Simulation summary

| Compound | Symmetry | Case | Theory | Remark | Energy of formation [eV] |
|---|---|---|---|---|---|
| tetragonal GaAg3Sr | I4mm | neutral vacancy on the gallium sublattice, 25-atom cell, from the pure elements | DFT (LDA) | doubtful: it includes the strain energy of another functional's geometry | 0.65 |
| K2Li2SSe | P4mm | neutral Li vacancy, 24-atom cell, from the pure elements | DFT-PBEsol | - | 3.07 |